{"formula": "HfSe₂S(100) surface", "sg": "P2₁/m", "case": "Se termination above S, from the bulk band edges", "xc": "r2SCAN+rVV10", "EA [eV]": 4.81}
{"formula": "Cu₂MgSiTe₃S", "sg": "Cm", "case": "V_Si, under the most favorable growth conditions for the defect", "xc": "r2SCAN+rVV10 with HSE06 band edges", "remark": "further charges may be stable", "formation energy (charge -4, Fermi level at VBM) [eV]": 7.41}
{"formula": "Mg₁₃Ir₃(10-11) surface", "sg": "R-3c", "case": "half a plane of Mg termination above Mg, Mg₂Ir, Mg, 2 Mg, Mg, Ir, 3 Mg, Ir, Mg and 2 Mg", "xc": "DFT-r2SCAN", "workfunction [eV]": 3.48}
{"formula": "corundum (Al₂O₃)", "case": "Ge_Al-Mg_Al complex", "xc": "DFT-r2SCAN", "remark": "some electrons of Ge_Al–Mg_Al(-3) may be the host's own", "Eb for (Ge_Al-Mg_Al)⁻³ formed from Ge_Al⁻² + Mg_Al⁻¹ (positive = bound) [eV]": -0.64}
{"formula": "Mg2.625Sn0.375N2", "sg": "Ia-3", "case": "random alloy", "xc": "DFT-HSE06", "theoretical energy gap including spin-orbit interaction [eV]": 0.93}
{"formula": "HfO₂", "sg": "Pca2₁", "case": "Si_Hf", "xc": "DFT-HSE06", "(0/−1) defect level above the top of the valence band [eV]": 4.85, "(0/−1) defect level below the bottom of the conduction band [eV]": 1.23, "(−1/−2) defect level above the top of the valence band [eV]": 4.97, "(−1/−2) defect level below the bottom of the conduction band [eV]": 1.12}
{"formula": "Hf₂Co₃Si₄(100) surface", "sg": "Pbcn", "case": "Co termination above Si", "xc": "DFT-r2SCAN", "workfunction [eV]": 4.27}
{"formula": "ordered GeTe₀.₂₅Se₀.₇₅", "sg": "R3m", "case": "V_Ge⁰, Wyckoff 3a, (x, y, z) = (0, 0, 0), Ge-rich chemical potentials", "xc": "r2SCAN+rVV10", "E_form [eV]": -0.24}